Simulation summary

Calculations on an isolated pair of neutral Zr and Tl atoms (lowest electronic state found, relative to the separate atoms) with scalar-relativistic ωB97M-V (remark: not checked against measurements) yield an interaction energy at a separation of 0.8 Å of 725.0 eV, an interaction energy at a separation of 0.9 Å of 443.8 eV and an interaction energy at a separation of 1 Å of 279.4 eV. With LAK with a full core hole on r²SCAN geometries, we obtain for the O atom (of those within 4 Å) whose 1s level changes most at an O vacancy (charge 0) in amorphous phase of In-Ga-Zn-O with 2:1:2 cation stoichiometry (remark: such values missed their lab check; a learned potential made the glass; some sites may ionize in a larger cell) a shift in the O K-edge absorption threshold from that of the same atom with no defect, average of 16 sites of -0.28 eV, a lowest value over 16 sites of the oxygen K-edge X-ray absorption onset shift, referenced to the same atom without the defect of -1.32 eV, a highest value over 16 sites of the oxygen K-edge X-ray absorption onset shift, referenced to the same atom without the defect of 0.36 eV, a site-to-site variation in the shift of the oxygen K-edge onset (1σ, 16 sites) of 0.36 eV, a ΔE_onset at the O K absorption edge (same atom, with defect minus without), mean over the 4 sites with 2 Ga + 1 Zn coordination of -0.27 eV and a ΔE_onset at the O K absorption edge (same atom, with defect minus without), mean over the 4 sites with 2 In + 2 Zn coordination of 0.01 eV. With rev-vdW-DF2, we obtain for the cyclic adsorbate cyclo[C(CHC)CCCHCHCH] on a Ru(10-11) slab a minimum adsorbate–surface C–Ru distance of 1.96 Å and a maximum C–C bond distance in the adsorbate of 1.47 Å. Calculations on tetrakis(dimethylamido)hafnium adsorbed on a full inhibitor layer of trimethoxy(phenyl)silane (bound by SiPh(OMe)3 + H* → SiC8H11O2* + CH4O; 2.1 per nm²), less one molecule per cell, on amorphous SiO2 with 4.1 OH/nm² (1.45 nm² surface unit cell) with ωB97M-V//r²SCAN+rVV10 (remark: not checked against measurements; one patch of a glass that a learned potential made; the reference layer relaxed to a lower form; the slab has a lower form) yield a molecular adsorption energy, E(surface + molecule) − E(surface) − E(molecule) of -1.12 eV. Calculations on substitutional As in diamond (C) (charge state +1, free-carrier scattering neglected, defect concentration 1 × 10²⁰ cm⁻³, T = 300 K, RTA) with PBEsol (partly with r²SCAN force constants) + T-matrix and Boltzmann transport (remark: the same calculation in r2SCAN missed its lab check on dopants that give free carriers; from a small supercell, whose images affect the defect strongly) yield a frequency at which the cumulative κ_L reaches 50% of its total of 7.7 THz and a phonon MFP at 50% thermal conductivity accumulation of 190 nm. With PBE0-D3(BJ)//ωB97X-D3(BJ), we obtain for the gas-phase dissociative ionization e⁻ + CrO → Cr⁺ + O + 2 e⁻ (remark: not checked against measurements) a thermodynamic energy threshold E_thr at 0 K of 11.20 eV. With PBEsol + dilute-defect thermodynamics with r²SCAN vibrations, we obtain for interstitial Al in orthorhombic Al2 Ti1 (space group Cmmm, No. 65) (Al-Al split interstitial at Al site, oriented near ⟨100⟩, cell with a < b) (remark: not checked against measurements) a log10 of the equilibrium defect concentration per lattice site at 400 °C in the stoichiometric crystal of -27.6, a log10 of the equilibrium defect concentration per lattice site at 400 °C with 0.2 at.% excess Al of -25.8 and a log10 of the equilibrium defect concentration per lattice site at 400 °C with 0.2 at.% excess Ti of -29.5. With r2SCAN, we obtain for cubic As1 Ga1 (space group F-43m, No. 216) (shear plane (111), shear direction [-1-12], remaining stresses zero) a d(Ga–As) of the most stretched bond at shear strain γ = 0% of 2.455 Å, a d(Ga–As) of the most stretched bond at shear strain γ = 1.4% of 2.455 Å, a d(Ga–As) of the most stretched bond at shear strain γ = 3.5% of 2.457 Å, a d(Ga–As) of the most stretched bond at shear strain γ = 7% of 2.461 Å, a d(Ga–As) of the most stretched bond at shear strain γ = 10.5% of 2.470 Å and a d(Ga–As) of the most stretched bond at shear strain γ = 14% of 2.483 Å. Calculations on O trapped at a vacancy in Nb (space group Im-3m) (vacancies in equilibrium, under 1 bar each of H2O and H2, if no compound forms) with r²SCAN+rVV10 on rescaled r²SCAN geometries (remark: not checked against measurements; beyond the dilute limit, so only a formal value) yield a common logarithm of the equilibrium O-to-host atom ratio in solid solution at 100 °C of -1.8, a common logarithm of the equilibrium O-to-host atom ratio in solid solution at 400 °C of -1.5 and a common logarithm of the equilibrium O-to-host atom ratio in solid solution at 800 °C of -1.3. Calculations on a Ga atom (bonded to 4 O; 3.84 Å from the defect) at interstitial H (charge -1; as a hydroxyl; nearest metals Zn at 2.5 Å, In at 2.7 Å, In at 2.7 Å, Zn at 3.1 Å and In at 3.3 Å) in low-density amorphous InGaZnO4 (5.24 g/cm³) with LAK on r²SCAN geometries (remark: such values missed their lab check; a learned potential made the glass; it may ionize in a larger cell; metals trap two of the electrons, and in HSE06 such forms are almost never as stable as charge +1; includes a lasting rearrangement of the glass) yield a ⁷¹Ga quadrupole coupling C_Q (eQV_zz/h) of 15.4 MHz. Calculations on gaseous MgCl(OiPr) (name: chloro(isopropoxo)magnesium) with ωB97X-D3(BJ) yield a net Hirshfeld charge on the Mg atom of 0.74 e, a net Hirshfeld charge on the Cl atom of -0.37 e and a Hirshfeld charge on the isopropoxide ligand of -0.38 e. With r²SCAN+rVV10, we obtain for Hf0.5Zr0.5O2:Ba (3.12 cat%) in the monoclinic P21/c phase with compensating V_O on 1.56% of sites (epitaxially strained to the (001) plane of the polar phase at +2% biaxial strain, in its own lowest-energy orientation, single Zr16Hf15BaO63 SQS) (remark: not checked against measurements) a shortest axis of the pseudocubic unit cell of 5.143 Å, a second-longest pseudocubic lattice parameter of 5.147 Å and a pseudocubic long-axis length of 5.377 Å. With HSE06 on r²SCAN+rVV10 geometries, we obtain for wurtzite-structure AlN with 16.7% of its cation sites occupied by Y (0 GPa, one Al40Y8N48 quasirandom supercell, lowest of the unconstrained ferroelectric switching paths found, 48 formula units) a calculated band gap (at the transition state) of 4.2 eV. With ωB97M-V//ωB97X-D3(BJ), we obtain for gas-phase fragmentation of the IrH(PF3)⁻ anion to IrH⁻ and neutral PF3 (remark: not checked against measurements; includes a large, rough spin-orbit shift) a D(0 K) of 3.21 eV. Calculations on aqueous Si(OH)2-O in the ring Si(OH)2O(Si(OH)2O)2 (starting species, no attack yet on the dash-marked bond) with B3LYP-D4/C-PCM yield a Si–O(leaving group) distance of 1.641 Å. With r²SCAN+rVV10 on r²SCAN geometries, we obtain for an interstitial Co in p-OSG (SiCOH), CH3/Si = 2/3 (charge q = 0, average of all cells) (remark: not checked against measurements; the glass is a bond-switching model; charge or spin leaves the guest in some cells; a saddle is unconfirmed; a lower path may be missing; an electronic state is unsure) a barrier to diffuse 10 Å from its lowest-energy site of 2.48 eV.